MgCu3O4 (P4_2/m, #84)
functional: r²SCAN+U
maximum on-site magnetic moment: 0.60 μ_B
magnetization: 0.00 T
energy of the lowest non-ferromagnetic order relative to the ferromagnetic state: -71 meV per magnetic atom

TlRh2As2 (I4/mmm, #139)
functional: PBEsol
volume: 20.4 Å3/atom